| compound | space group | functional | result |
|---|---|---|---|
| Pd4In | C2/m | DFT-r2SCAN | mean Bader basin volume (Pd) 16.2 Å³; mean Bader basin volume (In) 14.6 Å³ |
| Li5Ni5Sn2O12 | C2 | r2SCAN+U shifted to the HSE06 gap | computed onset above band gap 0.08 eV; onset of direct absorption at 10 per μm 2.51 eV; direct absorption at 589 nm 2.4 per μm; efficiency of an ideal solar cell 0.5 μm thick by direct absorption 21.0 % |
| hexagonal Sc3Ir2Ga3 intermetallic | P-62m | DFT-r2SCAN | bulk modulus 106 GPa |
| monoclinic tristrontium magnesium disilicate (Sr3MgSi2O8) | C2/c | DFT-r2SCAN | energy above hull 0.0 meV/atom; cohesive energy 6.06 eV/atom; density 4.37 g/cm³ |
| orthorhombic Ta2PtAl intermetallic | Immm | DFT-r2SCAN | plasma frequency 5.83 eV; rms Fermi velocity 6.11 ×10⁵ m/s; resistivity times mean free path 10.1 ×10⁻¹⁶ Ω m²; lowest plasma frequency 3.54 eV; highest plasma frequency 6.80 eV; resistivity times mean free path along best axis 7.75 ×10⁻¹⁶ Ω m² |
| FrCuH4 | C2/m | DFT-r2SCAN | mean electron effective mass 0.94 m_e |
| monoclinic scandium titanium indium carbide Sc2Ti4In3C3 | C2/c | DFT-r2SCAN | nearest neighbours (Ti–C) 2.12 Å; nearest neighbours (Sc–C) 2.29 Å; nearest neighbours (In–In) 2.99 Å |
| Ca2TiRh5B2 | P4/mbm | DFT-r2SCAN | mean Bader charge (Ca) 1.30 e; mean Bader charge (Ti) 1.44 e; mean Bader charge (Rh) -0.77 e; mean Bader charge (B) -0.10 e |
| tetragonal O6SbSnTl | P4_2nm | r2SCAN shifted to the HSE06 gap | refractive index at 589 nm (across c) 2.17; refractive index at 589 nm (along c) 2.18 |
| hexagonal scandium cobalt phosphide Sc6CoP2 | P-62m | DFT-r2SCAN | net magnetic moment 0.4 μB/atom |
| tetragonal BaFe2CmO5 | P4/mmm | r2SCAN+U | electron mass (in the ab plane) 6.9 m_e; electron mass (along c) 6.6 m_e |
| orthorhombic chromium ruthenium phosphide CrRuP | Pnma | DFT-r2SCAN | shear modulus 111 GPa; Young's modulus 279 GPa; Poisson ratio 0.25; density 7.63 g/cm³; hydrostatic bulk modulus 186 GPa; universal anisotropy index 0.11 |